First-principles data

Calculations on Zn on Si's site near the interface of pseudomorphic Si0.75Ge0.25 on Si(001) (2.0 Å into the Si0.75Ge0.25 from interface 1, at a site bonded to 4 Si) with TASK (remark: one site in one model; shallow levels aren't counted) yield an equilibrium charge state with E$_F$ = E$_{VBM}$ of Si$_{0.75}$Ge$_{0.25}$ of -1 e and a thermodynamically stable charge state at E$_F$ = E$_{CBM}$ in Si$_{0.75}$Ge$_{0.25}$ of -2 e. With hybrid DFT (HSE06), we obtain for Au on Si's site with added H near the interface of HfO2/SiO2 on Si0.75Ge0.25(001) strained to Si (3.0 Å into the Si0.75Ge0.25 from interface 1, the upper (001) face of Si0.75Ge0.25 against SiO2) (remark: one site in one model; shallow levels aren't counted) an equilibrium charge state with E$_F$ = E$_{VBM}$ of Si$_{0.75}$Ge$_{0.25}$ of 0.00 e and a thermodynamically stable charge state at E$_F$ = E$_{CBM}$ in Si$_{0.75}$Ge$_{0.25}$ of -1 e. Calculations on interstitial H near the interface of SiO$_2$ on Si$_{0.75}$Ge$_{0.25}$(110) strained to Si (depth of 4.3 Å in amorphous SiO$_2$ from interface 1, 1 Si neighbor(s) in charge state +1, 1 Si neighbor(s) in charge state -1) with HISS (remark: one site in one model; shallow levels aren't counted; its rebonding leaves an atom further out short of a bond) yield an equilibrium charge state with E$_F$ = E$_{VBM}$ of Si$_{0.75}$Ge$_{0.25}$ of 1 e and a thermodynamically stable charge state at E$_F$ = E$_{CBM}$ in Si$_{0.75}$Ge$_{0.25}$ of -1 e.